Computed values

crystal; case; method; electronic density of states near the Fermi level (within about 0.4 eV) [states/eV per atom]
modified-fluorite ruthenium oxide; substitutional Cu impurity at the Ru site (CuRu), site fraction 1/8; hybrid DFT (HSE06); 0.350